Calculated properties

Mg₃Ir₂Ag (P4/mmm, no. 123) | DFT-r2SCAN | density of states within about 0.2 eV of the Fermi energy: 0.286 states/eV per atom
La₃Pd₂Ag(11-20) (R-3c, no. 167), 7.7 Å thick layer | DFT-HSE06 (remark: doubtful: the cells may differ in a second way, such as a distortion that only some of them made, so their differences needn't come from the stated change) | density of states within about 0.2 eV of the Fermi energy: 0.832 states/eV per atom
L21 GdAu₂In(110), 9.8 Å thick layer | DFT-HSE06 | density of states within about 0.2 eV of the Fermi energy: 0.477 states/eV per atom | spin polarisation near the Fermi level: 1.34 % | max. atomic spin moment ms: 7.144 μ_B
Pd₃Au₃Ag(10-10) (P6₃/m, no. 176), 12.9 Å thick layer | r2SCAN+SOC | density of states within about 0.2 eV of the Fermi energy: 0.537 states/eV per atom
TaNb₂Mo₃(101) (P4/mmm, no. 123), 9.1 Å thick layer | DFT-PBEsol | density of states within about 0.2 eV of the Fermi energy: 0.869 states/eV per atom
K2IrCl2Br4 (C2/m), (001) surface, 5.8 Å film | TASK | density of states within about 0.2 eV of the Fermi energy: 0.620 states/eV per atom | spin polarisation near the Fermi level: -97.99 % | max. atomic spin moment ms: 0.657 μ_B
PdZrSb₂, (100) thin film, thickness t ≈ 8 Å (ordered-cell indices), Bi substitution at the outermost Sb sites | DFT-HSE06 (remark: doubtful) | density of states within about 0.2 eV of the Fermi energy: 0.544 states/eV per atom
IrPt₈(110) (I4/mmm, no. 139), 17.6 Å thick layer | OFR2 | density of states within about 0.2 eV of the Fermi energy: 1.796 states/eV per atom
VPtB (Cmcm, no. 63) | SOGGA | density of states within about 0.2 eV of the Fermi energy: 0.584 states/eV per atom
Fe4IrAl5, (110) film, about 8 Å thick, with In for the outermost Al | DFT (LDA) | density of states within about 0.2 eV of the Fermi energy: 0.870 states/eV per atom | spin polarisation near the Fermi level: -31.91 % | max. atomic spin moment ms: 1.991 μ_B
TiIrO₄(110) (I4₁md, no. 109), 6.9 Å thick layer | DFT-HSE06 | density of states within about 0.2 eV of the Fermi energy: 0.255 states/eV per atom
VCr3 (Cmcm) | DFT-r2SCAN | density of states within about 0.2 eV of the Fermi energy: 0.507 states/eV per atom
Ta₂Sn(100) (I4/mmm, no. 139), 8.8 Å thick layer | DFT-r2SCAN | density of states within about 0.2 eV of the Fermi energy: 0.602 states/eV per atom
MoPd₅(010) (Cmmm, no. 65), 17.4 Å thick layer | DFT (LDA) | density of states within about 0.2 eV of the Fermi energy: 0.941 states/eV per atom
MgLa₂Co₂(010) (Immm, no. 71), 5.7 Å thick layer | rMS-RPBEl | density of states within about 0.2 eV of the Fermi energy: 0.721 states/eV per atom
IrRh2NiAl4 (R-3m), (10-10) surface, 3.6 Å film | HISS | density of states within about 0.2 eV of the Fermi energy: 0.228 states/eV per atom
ZrCuGa(110) (F-43m, no. 216), 10.5 Å thick layer | DFT-r2SCAN | density of states within about 0.2 eV of the Fermi energy: 0.494 states/eV per atom
Ti₃AgTe₆ (R-3, no. 148) | N12 | density of states within about 0.2 eV of the Fermi energy: 0.636 states/eV per atom
Ba5Mg4Ga, (110) film, about 9 Å thick ({110} on the underlying cubic axes), with Ge for the outermost Ga | DFT-r2SCAN | density of states within about 0.2 eV of the Fermi energy: 0.966 states/eV per atom
CaIr₂SiGe (I4mm, no. 107) | DFT-PBEsol | density of states within about 0.2 eV of the Fermi energy: 0.281 states/eV per atom
NiCu₅(010) (Amm2, no. 38), 3.8 Å thick layer | DFT-HSE06 | density of states within about 0.2 eV of the Fermi energy: 0.242 states/eV per atom | spin polarisation near the Fermi level: 0.49 % | max. atomic spin moment ms: 1.020 μ_B
Nb2CrMn (Fm-3m), (110) surface, 4.3 Å film | DFT-r2SCAN | density of states within about 0.2 eV of the Fermi energy: 0.871 states/eV per atom | spin polarisation near the Fermi level: -17.08 % | max. atomic spin moment ms: 3.069 μ_B
BaIrPtGa₂(100) (P4/nmm, no. 129), 8.7 Å thick layer | DFT-HSE06 | density of states within about 0.2 eV of the Fermi energy: 0.342 states/eV per atom
Sc2Zn3Al (P63/mmc), (10-10) surface, 4.5 Å film | DFT-r2SCAN | density of states within about 0.2 eV of the Fermi energy: 0.977 states/eV per atom